r²SCAN+rVV10 run on La4GeS3 (space group I4/mmm) finished: bulk modulus = 78 GPa